First-principles data

- LiNa2CuO2 (space group I4/mmm): AM05 calculated smallest direct gap 1.963 eV
- Lu6TeO12 (space group R-3), keeping the Y6TeO12 lattice: r²SCAN (remark: without LO-TO splitting) highest zone-center phonon frequency 663 cm-1
- ZrVRu2 (space group P4/mmm): PET-OMat-S (machine-learned potential) bulk modulus 197 GPa
- TiNH (space group F-43m): r²SCAN volume 8 Å³/atom
- In2GaAl2Sb5 (space group I-4m2): r²SCAN (remark: doubtful) mean electronic relative permittivity 13.00, long-wavelength refractive index (mean over directions) 3.605
- Fe3As2 (space group P-3m1), keeping the Ru3As2 lattice: PBEsol (remark: doubtful) mean distance to the nearest neighbour 2.399 Å, mean distance from the Fe site to its first shell of neighbours 2.474 Å
- TiVSi2C4 (space group Pm): r²SCAN-L density of states within about 0.4 eV of the Fermi level 0.439 states/eV per atom, energy of mixing from TiSi3C4 and TiV3C4 in the Pmm2 structure 80.93 meV/atom
- Pd2MgCu3 (space group P4/mmm): PET-OMAD-S (machine-learned potential) (remark: without LO-TO splitting) highest zone-center phonon frequency 291 cm-1
- RbK3Na2Sb2 (space group P3m1): MACE-MPA-0 (machine-learned potential) elastic constant C44 7.32 GPa, Poisson's ratio (Hill average) 0.240, longitudinal speed of sound in a polycrystal 3.064 km/s, transverse speed of sound in a polycrystal 1.792 km/s, elastic Debye temperature 173.9 K
- Mg5Se2Te3 (space group I-4m2), keeping the Mg5S2Te3 lattice: PBEsol static dielectric constant 8
- elpasolite Cs2LiLaCl6 (space group Fm-3m): r²SCAN calculated band gap 5.2 eV
- Ag2UO4 (space group I4/mmm): PBEsol hole mass (harmonic mean over directions) 1.127 m_e, shear modulus (Hill average) 25.85 GPa, Young's modulus (Hill average) 72.03 GPa, elastic constant C11 176.7 GPa, elastic constant C12 79.71 GPa